With r2SCAN, intrinsic part, bands filled at 300 K, we obtain for rhombohedral Na₂Zn₃Al (R3̄m, #166) (remark: two meshes differ by 21) a spin Hall conductivity in r2SCAN with the spin along its own flow of 19 ħ/e S/cm.